First-principles data

| crystal | symmetry | case | theory | result |
|---|---|---|---|---|
| Na₃Ba₂SrAsSb₂ | Amm2 | - | PBEsol | enthalpy of formation -0.86 eV per atom |
| CI₃F | Pnma | at p = 6 GPa | GLLB-SC | calculated energy band gap 2.54 eV |
| Mg6GaAl | P4/mmm | - | r2SCAN | enthalpy of formation -0.03 eV per atom |
| Sc2AsSb | P4/mmm | - | PBEsol | mean atomic volume 22.3 Å^3/atom |
| Fe₅Pt₄Pd | Pmmm | - | MACE-MPA-0 (machine-learned potential) | bulk modulus B 198 GPa |
| SrCuInS₃ | Cmcm | -1.5% [001] uniaxial strain | MACE-MPA-0+D3(BJ) (machine-learned potential) | mean atomic volume 20.1 Å^3/atom |
| Ba₆Mo₂N₆O | R3̄ | - | r2SCAN | enthalpy of formation -1.17 eV per atom |
| LaAu₂Sn | R3̄m | - | MACE-MPA-0 (machine-learned potential) | enthalpy of formation -0.73 eV per atom |